compound & space group & system & functional & remark & result \\
\hline
ordered Hf0.5Zr0.5O2 & Pc & substitutional Au on the Hf site, M_tot = 1 μ_B at q = 0, M_tot = 0 μ_B at q = -1 & DFT (r2SCAN) & this method missed its lab check & (−1/0) level relative to the valence band maximum 0.89 eV; (−1/0) level's depth below the conduction band minimum 3.57 eV \\
ordered AlSb0.75As0.25 & P-43m & substitutional Se on the Sb site, alloy with an ordered atomic arrangement & DD-RSH-CAM + a hydrogenic model with r2SCAN's band mass & spin-orbit coupling matters here, and is left out; this method missed its lab check & (0/+1) level relative to the valence band maximum 1.45 eV; (0/+1) level's depth below the conduction band minimum 0.02 eV \\
zinc-blende gallium monophosphide & - & substitutional Cl on the P site, M_tot = 1 μ_B at q = +1, M_tot = 0 μ_B at q = 0 & DFT (r2SCAN) & one charge is never the lowest (negative U); this method missed its lab check & (0/+1) level relative to the valence band maximum 1.24 eV; (0/+1) level's depth below the conduction band minimum 0.61 eV \\
beta-trisilicon tetranitride & - & pair made of substitutional C on the Si site and substitutional C on the Si site, net spin moment: 0 μB for charge 0, 1 μB for charge -1, metastable defect configuration for charge 0 & HISS & one charge is never the lowest (negative U); the pair isn't bound at some charges; this method missed its lab check & (−1/0) level relative to the valence band maximum 3.34 eV; (−1/0) level's depth below the conduction band minimum 3.29 eV \\
wurtzite beryllium monoxide & - & substitutional B on the Be site, M_tot = 0 μ_B at q = +1, M_tot = 1 μ_B at q = 0 & DD-r2SCAN & one charge is never the lowest (negative U) & (0/+1) level relative to the valence band maximum 9.26 eV; (0/+1) level's depth below the conduction band minimum 2.46 eV \\
zinc-blende SiGe & F-43m & Au on Si's site, an ordered alloy, in its lowest form at each charge & hybrid DFT (HSE06) & the spin is unsure; not checked against measurements & (0/+1) level relative to the valence band maximum 0.24 eV; pressure coefficient of the (+1/0) charge transition level with respect to the valence band edge 0 meV/GPa; pressure coefficient of E_C − ε(+1/0) -17 meV/GPa \\
two adjacent substitutional P atoms on Se sites within the same Se layer of suspended single-layer 2H-WSe2 & - & - & dielectric-dependent range-separated hybrid r2SCAN & such values missed their lab check & (−1/0) level relative to the valence band maximum 0.87 eV; (−1/0) level's depth below the conduction band minimum 1.71 eV; ε(0/-1) vs. vacuum -4.90 eV; (−2/−1) level relative to the valence band maximum 1.82 eV; (−2/−1) level's depth below the conduction band minimum 0.76 eV; ε(-1/-2) vs. vacuum -3.95 eV \\
4H-carborundum & P6_3mc & pair made of substitutional Sc on the Si site and substitutional vanadium on the Si site, both on k sites of Si, spin moment 0 μB in charge state 0 and 1 μB in charge state -1, metastable in charge state 0 & DD-r2SCAN & - & (−1/0) level relative to the valence band maximum 1.71 eV; (−1/0) level's depth below the conduction band minimum 1.79 eV \\
wurtzite aluminium nitride & P6_3mc & pair made of substitutional Ge on the Al site and substitutional Hf on the Al site, minimum-energy configuration at every charge state & hybrid DFT (HSE06) & not checked against measurements & (−1/0) level relative to the valence band maximum 4.72 eV; pressure coefficient of the (0/-1) charge transition level with respect to the valence band edge 7 meV/GPa; pressure coefficient of E_C − ε(0/-1) 37 meV/GPa \\
CuAu-ordered Ga0.5Al0.5As & P-4m2 & interstitial Fe, alloy with an ordered atomic arrangement & DD-RSH-CAM & a lower state may be missing; a less sure level; less sure for a partly filled d or f shell; this method missed its lab check & (+1/+2) level relative to the valence band maximum 0.91 eV; (+1/+2) level's depth below the conduction band minimum 1.11 eV \\
alpha-aluminum(III) oxide & - & pair made of substitutional Cl on the O site and substitutional Ge on the Al site, minimum-energy configuration at every charge state & DD-r2SCAN & not checked against measurements & (−2/−1) level relative to the valence band maximum 8.88 eV; pressure coefficient of the (-1/-2) charge transition level with respect to the valence band edge 32 meV/GPa; pressure coefficient of E_C − ε(-1/-2) 18 meV/GPa \\
zinc-blende ZnS & - & interstitial Pd & r2SCAN with HSE06 band edges & a lower state may be missing; less sure for a partly filled d or f shell; the host's gap may be too narrow & (0/+1) level relative to the valence band maximum 0.93 eV; (0/+1) level's depth below the conduction band minimum 2.45 eV \\